DFT results

Formula; Space group; System; Theory; Remark; Result
Mg5ZnO6; P-6m2; at p = 2 GPa; HSE06 hybrid DFT; -; calculated minimum direct energy gap 4.699 eV
YAlSe3; P3m1; -; PBE0; -; calculated minimum direct energy gap 2.517 eV
SrBiSe3; C2/m; -; TASK; -; direction-averaged hole mass mh (harmonic mean) 0.266 m_0
Rb2HgSe2; I4/mmm; -; sX-LDA; -; calculated VBM–CBM gap 2.04 eV
PtNiCuAl3; P3m1; -; HSE06 hybrid DFT; -; softest optical mode frequency at q = 0 (negative if unstable) 91.21 1/cm
AlNbO4; Pnc2; -; AK13; doubtful; average electron effective mass 3.60 m_0
Pt4Rh6LiAu; I4/mmm; -; r2SCAN meta-GGA; -; "C33 293.3 GPa; C44 123.3 GPa; polycrystalline Poisson's ratio ν (Hill average) 0.309; speed of sound (longitudinal, polycrystalline) 4.787 km s⁻¹; isotropic aggregate VS 2.518 km s⁻¹; elastic Debye temperature θD 344.4 K"
Ba2RuRhGe2; P-4m2; -0.5% uniaxial strain along [100]; HSE06 hybrid DFT; -; softest optical mode frequency at q = 0 (negative if unstable) 63.79 1/cm